With MGGAC, we obtain for an As-on-Si substitution (AsSi) in NbSiSe (#129) (1 out of 8) a density of states within about 0.4 eV of the Fermi level of 0.378 states/eV per atom.